When monoclinic ZrNiSi (C2/m) is calculated with SevenNet-0 (machine-learned potential), the bulk modulus K is 155 GPa.
When PtPdSe4 (C2/m) (+1.5% biaxial strain in the (100) plane, other dimensions held) is calculated with rVV10 (remark: without LO-TO splitting), the maximum zone-center phonon frequency (no LO-TO splitting) is 205 1/cm.